Calculated properties

With DFT-HSE06, we obtain for interstitial Au (Au(i)) diffusion in zircon-type HfSiO4 (charge state -1) (remark: this method missed its lab check) a ΔE_m ([0 0 1] direction) of 0.54 eV.
Calculations on the (110) facet of CaPtSi (P213) (outermost layer 2 Ca, subsurface CaPtSi and, on the other side, outermost layer CaPtSi, subsurface PtSi) with DFT-r2SCAN yield an avg. surface energy γ_s of 1.25 J/m2 and an average tensile surface stress (τ_11 + τ_22)/2 of -0.1 N/m.
Calculations on the (010) facet of γ-Ca2SiO4 (Pnma) (outermost layer a half layer of Ca, subsurface O, from the bulk band edges) with DFT-HSE06 yield an ionization energy of 6.3 eV.
With DFT-HSE06, we obtain for Ge on La's site next to N on O's site in hexagonal La2O3 (P-3m1) (remark: some electrons of Ge_La–N_O(-4) may be the host's own) a complex binding energy (energy cost of separating the pair) for Ge(La)[3−] + N(O)[−] -> (Ge(La)-N(O))[4−] of 0.34 eV.